Crystal  Space group  Case  Theory  Remark  Result
β-Ga2O3  -  substitutional Mg impurity at the Ga site neighboring a substitutional Ca impurity at the Ga site, energetically preferred configuration in each charge state  hybrid DFT (HSE06)  the pair may not be bound; not checked against measurements  trap level Et − Ev (−/2−) 1.15 eV; pressure coefficient of the energy separation from the VBM up to the (-1/-2) level -2 meV/GPa; pressure coefficient of the energy separation from the (-1/-2) level up to the CBM 49 meV/GPa
Bi-doped In2O3 (Ia-3, 4.8×10²⁰ cm⁻³, 1.56% of In sites substituted)  -  ordered neutral dopants, site CN = 6 (O neighbors), undoped-host lattice (r2SCAN), site sym. -3, w/o SOC  DFT (r2SCAN)  not checked against measurements; another form is close in energy, and other methods may prefer it; the conduction band edge is ill-defined  energy of the lowest split conduction-band-edge level in the doped crystal relative to the undoped edge -0.823 eV; unfolded spectral weight of the lowest component of the split conduction band minimum 29 %; shift with doping of the next-to-lowest level of the split conduction band minimum (CBM) 0.271 eV; spectral weight (split conduction band edge, 2nd-lowest level) 70 %
freestanding (010)-oriented nonpolar Pbcn ZrO2 thin film with a thickness of 6 cation layers  -  indexing cell 5.0 Å × 5.6 Å × 5.2 Å, H2O uptake of 2 per 26 Å² per side  r²SCAN on r²SCAN+rVV10 geometries  not checked against measurements; the Pbcn crystal isn't quite a minimum; it may have no barrier to the lower form; sensitive to the arrangement of H; only metastable  size of the vacuum-level shift from one face to the other 0.01 eV
reaction Hf(NH3)CpCl3* → Hf(NH2)CpCl3* + H* on Hf/N-terminated HfN(100)  -  -  r²SCAN+rVV10//rev-vdW-DF2  this method puts whole depositions too far uphill; an adsorbate's ring lies on the surface, and has nearly left its metal  reaction energy with each species adsorbed separately -0.75 eV
HF attack on a SiF3-NHCH3 cluster representing SiCN with Si–N bond rupture in aqueous medium  -  with 3 extra explicit water molecules and 1 M etchant, via an associative route  DLPNO-CCSD(T)/CBS//B3LYP-D4 plus ωB97M-V/SMD solvation  this method missed its lab check  ΔG of the reactant complex vs. separated reactants (25 °C) 30.2 kJ mol⁻¹; Gibbs free energy of the first transition state (Si-F bond formation and 2 H transfers) relative to the separated reactants at 25 °C 40.3 kJ mol⁻¹; Gibbs free energy of the first intermediate (adduct) relative to the separated reactants at 25 °C 10.8 kJ mol⁻¹; Gibbs free energy change from the separated reactants to the second intermediate, an adduct, at 25 °C -66.4 kJ mol⁻¹; G_rel of the 3rd TS (Si-O bond-forming step, T = 25 °C, zero at separated reactants) -51.7 kJ mol⁻¹; relative Gibbs energy of intermediate 3 (adduct, 25 °C, separated reactants = 0) -82.2 kJ mol⁻¹
RuAl  Pm-3m, cubic  vacancy-assisted Ca migration, substitutional on the Al site, paired with V_Al  DFT (r2SCAN)  not checked against measurements; the vacancy wasn't relaxed in its final electronic state; in the lowest pair an atom of Ru has filled the Al vacancy and left its own site empty  solute–vacancy binding energy (positive = attractive) 0.69 eV
4H-SiC  P63mc, hexagonal  C self-interstitial neighboring a substitutional Sc impurity at the Si site, energetically preferred configuration in each charge state  DD-r²SCAN  not checked against measurements  trap level Et − Ev (0/−) 2.22 eV; pressure coefficient of the energy separation from the VBM up to the (0/-1) level 1 meV/GPa; pressure coefficient of the energy separation from the (0/-1) level up to the CBM 2 meV/GPa
a-SiO2 (4.1 OH/nm²)  -  Br atom (in AlBr; bonded to Al) of the adsorbed product of the step O-H* + O-AlBr2* → (O)2AlBr* + HBr (earlier: AlBr3 monomer binds at O-H and loses Br as HBr), adsorbate coverage of 0.69 per nm²  r²SCAN+rVV10  one small patch, and a learned potential made the glass; the surface is metastable, as it has a lower form; the product may have lower forms  Br–Al bond length 2.27 Å; height z (z = 0 at the top heavy atom of the adsorbate-free surface) 1.9 Å
a-InGaZnO (In:Ga:Zn = 2:3:1)  -  O atom (bonded to 3 In and 1 Ga; to 2 In and 1 Ga without the defect; 3.34 Å from the defect) at interstitial H (charge -1; as a hydroxyl; nearest metals Ga at 2.3 Å, In at 2.8 Å, In at 2.8 Å, In at 2.9 Å and Ga at 2.9 Å)  DFT (r2SCAN)  not checked against measurements; a learned potential made the glass; metals trap two of the electrons, and in HSE06 such forms are almost never as stable as charge +1; includes a lasting rearrangement of the glass; without the cell's charged background, about 0.2 eV higher per unit of positive charge; with the core hole its sign may differ  initial-state chemical shift of the O 1s binding energy from its mean in the defect-free film -0.17 eV; initial-state contribution to the O 1s binding energy shift, referenced to the same atom with no defect present 0.08 eV
SiH4* dissociation into SiH3* and H* on Si-terminated NbSi2(10-12) with 9.1 preadsorbed Cl atoms per nm²  -  surface cell area 1.53 nm²  harmonic transition-state theory on rev-vdW-DF2  this method missed its lab check on clean surfaces' barriers; the layer has a lower arrangement that the search missed; the surface itself rearranges; the layer rearranges into a higher form than its reference, and a lower one may exist; the search may have missed a lower arrangement of the layer; may include a further rebuilding of the surface; the barrier may be far too high, as the top wasn't joined to the reactant; any barrier to entering the layer is left out; no saddle, as the path falls straight to the products  log10 of the reactive uptake coefficient at 300 °C, excluding site blocking by the layer -4.8
wurtzite AlN  P63mc, hexagonal  N self-interstitial neighboring a substitutional Y impurity at the Al site, charge 0, Cs symmetry, local vibrational mode: the only one, mainly a stretch of N-N  DFT (r2SCAN)  -  squared amplitude of the normalized mass-weighted eigenvector on one N atom at a distance of 1.35 Å from the defect N 0.49; proportion of the vibrational mode's kinetic energy localised on the nitrogen of the defect 0.48; angle of the mode eigenvector to the crystallographic c axis at the defect's nitrogen atom 87 °
bixbyite In2O3  Ia-3, cubic  substitutional Zn impurity at the In site neighboring a substitutional Si impurity at the In site, charge +1, spin 1/2, on the In site with 6 O at a mean 2.19 Å and the In site with 6 O at a mean 2.19 Å, about C1 symmetry, nucleus: Zn with 5 O at 2.03 to 2.21 Å, part of the defect, 4.54 Å from the atom with the most spin  hybrid DFT (HSE06)  a lower, rearranged state exists  zinc-67 nuclear quadrupole coupling constant (NQCC) -16.4 MHz; asymmetry parameter η 0.64; spin-up minus spin-down electron count in the atom's Voronoi cell 0.000 electrons
Mo  Im-3m, cubic  (100) cleavage with H occupying interstitial sites on the fracture plane, 1 H per 4 primitive in-plane unit cells (planar density 2.52 × 10¹⁴ cm⁻²), electrically neutral cell, cleaved between layers initially 1.58 Å apart, H on the relaxed fracture surface  DFT (r2SCAN)  r2SCAN probably overstates the clean faces' magnetism  net Bader charge of hydrogen -0.48 e; shortest hydrogen-molybdenum distance 1.922 Å; z(H) − z(topmost host atom) 1.42 Å
first intermediate in the aqueous cleavage of the Si-Ge bond of SiH2(GeH3)-GeH3 (a cluster model of SiGe) by F⁻ with NH4⁺  -  3 further explicit waters, etchant at 1 mol/L, its parts already together, associative path; at this point: adduct  ωB97M-V/SMD//B3LYP-D4  -  Si(central)–Ge(leaving) Wiberg index 0.75; net atomic charge of the silicon centre from intrinsic atomic orbitals 0.61 e; charge of the departing Ge atom in the intrinsic atomic orbital basis -0.01 e; WBI(Si–F, new bond) 0.32
wurtzite GaN  P63mc  Si on Ga's site next to a vacancy of Ga, charge 0, C1 symmetry, local vibrational mode: the 4th highest of 7  DFT (r2SCAN)  the ground state's spin is unsure; may lie within the host's longitudinal optical band  harmonic frequency 751 cm-1
a-InGaZnO4 obtained at a quenching rate of 270 K ps⁻¹  -  hydroxyl's H at interstitial H (charge -1; with two electrons trapped on metals)  LAK on r²SCAN geometries  such values missed their lab check, which had only other elements; a learned potential made the glass; some sites may ionize in a larger cell; some sites aren't minima in HSE06; most sites include a lasting rearrangement of the glass; most sites are probably less stable than at charge +1  ²H C_Q magnitude (mean of the 6 sites on O bonded to 2 In and 1 Zn) 0.223 MHz; ²H C_Q magnitude (mean of the 5 sites on O bonded to 1 In and 2 Zn) 0.262 MHz
reaction Cu(iPr-amd)* → Cu(CH3CH(CH2)NC(CH3)NCH(CH3)CH3)* + H* on Al-terminated θ-CuAl2(001) precovered with 0.5 iPr-amd per nm²  -  1.83 nm² cell, iPr-amd: N,N'-diisopropylacetamidinate  optB88-vdW//rev-vdW-DF2  the same calculation in rev-vdW-DF2 missed its lab check on clean surfaces' barriers; the surface itself rearranges  activation barrier relative to the adsorbed reactant 1.49 eV; transition-state energy relative to the gas-phase reactant -2.96 eV; transition-state energy relative to that on the clean surface, both referenced to the gas phase -0.03 eV
the aqueous reaction H2O + SiF3(OAl(OH)2(H2O)) → SiF3(OH) + Al(OH)3(H2O)  -  undissociated molecules at 1 mol/L in pure water, no explicit solvent  ωB97M-V/C-PCM//B3LYP-D4  checked against only a few measurements  ΔrG(25 °C) 28.3 kJ mol⁻¹
(0001) surface of α-Al2O3, hydroxylated with 15.3 bridging OH per nm²  -  reaction O-H* + O-Zr(NEtMe)3* → (O)2Zr(NEtMe)2* + HNEtMe (later ligand exchange; following O-H* + Zr(NEtMe)4 → O-Zr(NEtMe)3* + HNEtMe; the grafted Zr is bonded to one O and two OH of the surface), 1.37 nm² supercell  r²SCAN+rVV10  -  TS bond length of the new H-N bond 1.49 Å; saddle-point distance R(O···H) of the bond broken in the reaction 1.10 Å; saddle-point distance R(Zr···N) of the bond broken in the reaction 2.30 Å
HfO2  Pca21, orthorhombic  substitutional N impurity at the O site neighboring a substitutional Al impurity at the Hf site, charge -1, spin 1/2, on the O site with 3 Hf at a mean 2.10 Å, about C1 symmetry, nucleus: Al with 5 O at 1.92 to 2.09 Å and 1 N at 1.97 Å, part of the defect, 1.97 Å from the atom with the most spin  PBEsol on HSE06 geometries  the electron may be partly the host's own  ²⁷Al CQ -6.63 MHz; spin-up minus spin-down electron count in the atom's Voronoi cell -0.003 electrons
SiHI3* on PF3-precovered Ni-terminated δ-Ni2Si(100) (cell axes ordered b < a < c, 2.9 PF3 per nm²)  -  surface cell area 1.05 nm²  RPBE//rev-vdW-DF2  the same calculation in rev-vdW-DF2 missed its lab check on clean surfaces; the layer rearranges into a higher form than its reference, and a lower one may exist; an adsorbate has partly split; an adsorbed state may be short-lived  chemisorption or physisorption energy (negative if bound) -0.23 eV
Sb_Mo substitutional defect in amorphous Mo2C  -  avg. over sites  RPBE on r²SCAN geometries  not checked against measurements; a learned potential made the glass; only 2 sites gave a value; sites were chosen for an easy hop of the host's atom  Em into a neighbouring V_Mo 0.58 eV
zinc-blende GaAs  F-43m  Se on As's site next to a vacancy of Ga, charge 0, spin 1, about Cs symmetry, nucleus: As with 4 Ga at 2.45 to 2.48 Å, 4.09 Å from the atom with the most spin, mean of 2 alike  PBEsol on HSE06 geometries  the ground state is unsure; the isotropic part lacks core polarization; in a test radical the isotropic part was over 25% off the all-electron value  ⁷⁵As isotropic hfcc 10.3 MHz; ⁷⁵As anisotropic hyperfine constant b (A∥ = a + 2b) 6.90 MHz
cassiterite (SnO2)  -  substitutional N impurity at the O site neighboring a substitutional N impurity at the O site, charge +1, spin 1/2, about C1 symmetry, nucleus: N with 1 N at 1.42 Å and 2 Sn at 2.09 to 2.13 Å, part of the defect and with the most spin  PBEsol on HSE06 geometries  this charge is never the stable one  a_iso(¹⁴N) 21.2 MHz; nitrogen-14 anisotropic hyperfine parameter (A∥ − a)/2 29.1 MHz; quadrupolar coupling constant CQ for nitrogen-14 -3.86 MHz; spin-up minus spin-down electron count in the atom's Voronoi cell 0.582 electrons
aqueous oxidation of the Si-H bond of Si(OSiH3)(SiH3)2-H (a cluster model of silicon's native oxide) by H2O2 with F⁻  -  stepwise oxidation by 1 molar preassociated etchant with 3 added explicit waters  B3LYP-D4/C-PCM  this method missed its lab check  increase in Gibbs energy at 25 °C across the pair of points setting the barrier in ωB97M-V 89.8 kJ mol⁻¹
a shorted capacitor of polar (Pca21) Hf0.5Zr0.5O2 (001) between Ti-ended TiN(111) electrodes  -  8 cation planes thick, ordered alloy, rock-salt TiN strained to fit the film, abrupt single-domain model, polarization counted from cubic fluorite, with Ti in place of all the outermost cations at its top interface  TASK on r²SCAN+rVV10 geometries  not checked against measurements; sensitive to spin; electrons in the film probably pin an interface's barrier; such voltages were far off in lab checks, mostly with the wrong sign  (φn^top − φn^bottom)/e at zero displacement field 0.34 V
interstitial O near the interface of amorphous HfO2 on amorphous InGaZnO4  -  6.1 Å into the amorphous InGaZnO4 from interface 1, bonded to 1 In + 1 O + 1 Zn at charge 0, bonded to 3 Ga + 1 In at charge -2, Fermi level at the VBM of amorphous InGaZnO4, against O2 molecules  DFT (r2SCAN)  one site in one model; not checked against measurements  formation energy of the defect with charge q = 0 1.09 eV; formation energy of the defect with charge q = -1 2.61 eV; formation energy of the defect with charge q = -2 2.87 eV
[Ba(C5H7O2)(H2O)7]+ in water  -  distorted capped square antiprismatic, singlet, ligand bound by 2 carbonyl O; ligand, in any protonation state: acetylacetonate  ωB97M-V/SMD//B3LYP-D4 with no outer waters  -  Wiberg bond order from Ba to the ligand's carbonyl O 0.05; highest WBI among the Ba–H2O bonds 0.04
GeSe2 (amorphous)  -  one HF molecule, at the migration bottleneck of one glass model, centred 2.47 Å from the nearest atom before gas insertion, tightest contact 2.36 Å from guest H to host Se  PBE0-D3(BJ) on r²SCAN+rVV10 geometries  not checked against measurements; a learned potential made the glass; what the saddle joins is unconfirmed; the top is approximate, as no saddle converged  permeation activation energy EP (maximum along the most favorable pathway through the glass, measured from the free gas) 0.01 eV; bottleneck energy of the easiest diffusion path through the glass, relative to the most stable site 0.50 eV
polar orthorhombic ZrO2 (space group 29) with cation-site Ga at 6.25% and compensating O vacancies on 1.56% of the O sublattice  -  ε = -1% (biaxial), (111) film, Zr30Ga2O63 SQS supercell, uniform P reversal, spacer and polar layers trading places  DFT (r2SCAN)  the same calculation in r2SCAN+rVV10 missed its lab check; the polar phase is strongly distorted; real films switch at far lower fields  ideal coercive field from the steepest point of the switching energy profile, forward 4.9 MV/cm; intrinsic coercive field from the maximum slope of the switching path, backward 2.1 MV/cm
a-InGaZnO (In:Ga:Zn = 5:1:6)  -  In atom (bonded to 5 O; 3.46 Å from the defect) at an O vacancy (charge +2; the missing O was bonded to 2 In and 1 Ga; nearest metals Ga at 1.8 Å, In at 2.4 Å, In at 2.6 Å, Zn at 3.2 Å and In at 3.5 Å)  DFT (r2SCAN)  not checked against measurements; a learned potential made the glass; without the cell's charged background, about 0.2 eV higher per unit of positive charge; with the core hole its sign may differ  initial-state chemical shift of the In 1s binding energy from its mean in the defect-free film 0.26 eV; initial-state contribution to the In 1s binding energy shift, referenced to the same atom with no defect present 0.17 eV
MgO  Fm-3m  F on O's site next to N on O's site, charge 0  DFT (r2SCAN)  such values missed their lab check, which had only other elements; the frozen core may make Mg's shifts 10 to 20% too large  initial-state Mg 2p BE shift vs. the perfect crystal (avg. of 2 atoms, 1.5 Å from defect center) -0.25 eV; average initial-state Mg 2p core-level shift (CLS, binding-energy scale) from pristine bulk for 2 atoms in the shell 2.6 Å from the defect center, lower in value of the shell's 2 environments -0.57 eV; initial-state ΔEB(Mg 2p) w.r.t. perfect crystal (avg. of 2 atoms at r = 2.6 Å from defect center, higher-valued of 2 site types at this r) 0.38 eV; initial-state Mg 2p BE shift vs. the perfect crystal (avg. of 2 atoms, 3.3 Å from defect center) -0.51 eV; initial-state Mg 2p BE shift vs. the perfect crystal (avg. of 2 atoms, 3.4 Å from defect center) 0.38 eV